First-principles data

r2SCAN ΔSCF on r2SCAN+rVV10 geometries run on hydroxylated monoclinic HfO2(-111) slab carrying 2.3 terminal OH groups, 2.3 bridging OH groups and 2.3 H2O molecules per square nanometer of surface, C atom (bonded to 2 H, C and S) of intact adsorbed EtSH, 0.76 nm⁻² coverage (remark: not checked against measurements) finished: C 1s core-level shift vs. C bonded to 2 H, C and S in gas-phase EtSH = -0.96 eV, initial-state part of the C 1s shift (relative to C bonded to 2 H, C and S in gaseous EtSH) = 0.32 eV, final-state (screening) part of the C 1s shift (relative to C bonded to 2 H, C and S in gaseous EtSH) = -1.28 eV
PBEsol ΔSCF on r2SCAN+rVV10 geometries run on α-cristobalite SiO2(101) with 4.9 single silanols per nm², C atom (in C13H17O4Zr; bonded to H, 2 C and Zr; C-C 1.41 to 1.42 Å, C-Zr 2.52 Å; one of 4 alike) of the adsorbed product of the step O-Zr(MeCp)2(OMe)* + O3 → O-Zr(MeCp)(OMe)(MeCpO3)* (earlier: Zr(MeCp)2Me(OMe) binds at O-H and loses Me as CH4), coverage 0.61 per nm² (remark: not checked against measurements; the product may have lower forms) finished: core-level C 1s binding-energy shift (relative to C bonded to H, 2 C and Zr in gaseous Zr(MeCp)2Me(OMe), a mean over 4 such atoms) = 0.80 eV